Formula & Space group & Case & Theory & Remark & Result & experiment \\
\hline
Ru$_{4}$Al$_{9}$In$_{3}$ & P2/m, #10 & - & r2SCAN & doubtful: the cell and its end members may not have kept one structure & alloy formation enthalpy from the P42/mnm parent compounds RuIn$_{3}$ and RuAl$_{3}$ 32.48 meV/atom & - \\
Sc$_{2}$AgAl & Cmcm, #63 & - & HISS & - & density of states N(E) averaged over approximately E$_{F}$ ± 0.2 eV 0.484 states/eV per atom & - \\
wolframite-type nickel molybdate & P2/c, #13 & +2.4% uniaxial strain along [100] & HSE06 & not the ground state & lowest zone-center optical phonon frequency (negative if imaginary) 98.12 cm^-1 & - \\
SnSi7 & R3 & +1.5% biaxial strain in the (0001) plane & r2SCAN & - & E(ε) − E(0) 4.471 meV/atom; mean in-plane normal stress in the tension-positive convention 2.281 GPa & - \\
HfCuAg & I4mm, #107 & - & LAK & - & formation energy 0.09 eV atom⁻¹ & - \\
YOs & P6$_{3}$/mmc, #194 & - & r2SCAN & - & density of states N(E) averaged over approximately E$_{F}$ ± 0.2 eV 0.368 states/eV per atom; average v$_{F}$ 7.576 10⁵ m/s; Drude plasma energy ħω_p averaged over directions 5.441 eV; intraband plasma energy for polarisation parallel to the basal plane 2.581 eV; intraband plasma energy for polarisation parallel to the c axis 8.689 eV; orientation-averaged ρλ product 15.38 10⁻¹⁶ Ω m² & - \\
ringwoodite (magnesium orthosilicate) & - & - & r²SCAN+rVV10 & - & calculated band-gap energy 5.93 eV & Mg2SiO4 (forsterite, olivine, Pnma): band gap = 8.8 eV (approximate) \\
CoIrNi$_{2}$Cu$_{8}$ & I4/mmm, #139 & - & SevenNet-l3i5 (machine-learned potential) & - & Hill shear modulus 54.25 GPa; VRH Young's modulus 146.7 GPa; highest zone-center phonon frequency of the computed cell 281.3 cm^-1; alloy formation enthalpy from the P4/mmm parent compounds IrNiCu$_{4}$ and CoNiCu$_{4}$ -0.468 meV/atom; polycrystalline Poisson's ratio ν (Hill average) 0.352; longitudinal wave speed c$_{L}$ in a polycrystal 4.806 km s⁻¹ & - \\
Na5LiCl3Br3 & P1 & - & r2SCAN & doubtful & harmonic mean of the directional hole effective masses 2.447 m_e & - \\
GeSi$_{7}$ & P3m1, #156 & -0.5% biaxial strain in the (10-10) plane & PET-OMAD-S (machine-learned potential) & - & atomic volume 20.2 Å³ per atom & - \\
Ti$_{4}$CN$_{3}$ & Cmmm, #65 & - & PBEsol & - & bulk modulus 293 GPa & - \\
MgAl$_{2}$GeO$_{6}$ & R3, #146 & - & TASK & - & effective mass of electrons 0.51 m_e & - \\
VIr & P4/mmm, #123 & on the lattice of VNi & r2SCAN & without LO-TO splitting & highest optical phonon frequency at Γ 351 cm^-1 & - \\
TiSTe & R$\bar{3}$m, #166 & - & HSE06+D3(BJ) & - & C$_{33}$ 66.20 GPa; C$_{44}$ 19.03 GPa; polycrystalline Poisson's ratio ν (Hill average) 0.229 & - \\
Cd$_{2}$Ge$_{2}$AsP$_{3}$ & C2, #5 & -2% uniaxial strain along [100] & r2SCAN & - & lowest zone-center optical phonon frequency (negative if imaginary) 57.78 cm^-1 & - \\
MgBe$_{2}$ZnSe$_{2}$S$_{2}$ & P2, #3 & - & PBEsol+U & - & harmonic mean of the directional hole effective masses 0.478 m_e; Hill shear modulus 34.04 GPa; VRH Young's modulus 88.32 GPa; highest zone-center phonon frequency of the computed cell 537.0 cm^-1; alloy formation enthalpy from the P$\bar{4}$2m parent compounds MgBe$_{2}$ZnSe$_{4}$ and MgBe$_{2}$ZnS$_{4}$ 10.36 meV/atom; polycrystalline Poisson's ratio ν (Hill average) 0.297 & - \\